regular Si-Si bond with added NH near the interface of SiO2 on relaxed Si0.25Ge0.75(001), 0.7 Å from interface 2 on the Si<sub>0.25</sub>Ge<sub>0.75</sub> side; HSE06 (remark: one site in one model; its rebonding leaves an atom further out short of a bond; this method missed its lab check); Fermi-contact term A<sub>iso</sub> for Si-29, atom of highest spin density, q = -1: -430.5 MHz
silicon monovacancy near the interface of Si<sub>3</sub>N<sub>4</sub> with the (111) face of silicon, 0.7 Å into Si from interface 1, site bonded to 1 N and 3 Si; HSE06 (remark: one site in one model; the defect moves or rebonds away from this site; this method missed its lab check); Fermi-contact term A<sub>iso</sub> for Si-29, atom of highest spin density, q = +1: -285.5 MHz
a Si vacancy near the interface of SiO2 on Si(001) (model 3), 3.4 Å into the Si from interface 1, at a site bonded to 4 Si; HSE06 (remark: one site in one model; this method missed its lab check); Fermi-contact term A<sub>iso</sub> for Si-29, atom of highest spin density, q = -1: -407.8 MHz
an O vacancy with added H near the interface of Si4O5N2 on Si(001), 0.6 Å into the Si from interface 2; HSE06 (remark: one site in one model; this method missed its lab check); Fermi-contact term A<sub>iso</sub> for Si-29, atom of highest spin density, q = 0: -229.0 MHz
interstitial O near the interface of SiO2 on the polar faces of 4H-SiC (model 3), 5.6 Å into the 4H-SiC from interface 1, the Si face, (0001), of 4H-SiC against SiO2, bonded to 1 C + 2 Si at charge +2, bonded to 4 Si at charge -2; HSE06 (remark: one site in one model; a charge may be bound only by the small cell; this method missed its lab check); Fermi-contact term A<sub>iso</sub> for Si-29, atom of highest spin density, q = -1: -103.9 MHz
hydrogen at an interstitial site near the junction of orthorhombic-phase HfO<sub>2</sub>(100) and amorphous SiO<sub>2</sub>, 6.4 Å deep in the amorphous SiO<sub>2</sub> measured from interface #1, number of bonds: 1 to O for charge +1 e, 1 to Si for charge -1 e; HSE06 (remark: one site in one model; the H stays a proton, with its electrons on the stack's own atoms; this method missed its lab check); Fermi-contact term A<sub>iso</sub> for Si-29, atom of highest spin density, q = 0: -1238.6 MHz
regular Si atom (as a self-trapping site) near the interface of SiO2 on Si3N4, layer: amorphous SiO<sub>2</sub>, distance from interface 2: 0.8 Å, bonded atoms: 1 N + 3 O; HSE06 (remark: one site in one model; this method missed its lab check); Fermi-contact term A<sub>iso</sub> for Si-29, atom of highest spin density, q = -1: -1280.8 MHz
interstitial H near the interface of HfO2/SiO2 on Si0.75Ge0.25(001) strained to Si, 0.6 Å into the Si0.75Ge0.25 from interface 1, the upper (001) face of Si0.75Ge0.25 against SiO2, bonded to 2 Si at charge +1, bonded to 1 Si at charge -1; HSE06 (remark: one site in one model; this method missed its lab check); Fermi-contact term A<sub>iso</sub> for Si-29, atom of highest spin density, q = 0: -196.9 MHz